{"compound": "BiSb3S3Te3", "space_group": "Pm", "system": "two-dimensional structure, 1L nanosheet", "method": "HSE06+D3", "cleavage energy [J/m2]": 0.21}
{"compound": "aluminium oxychloride", "space_group": "Pca21", "system": "two-dimensional structure, 2 layers thick", "method": "r2SCAN+rVV10", "cleavage energy [J/m2]": 0.18}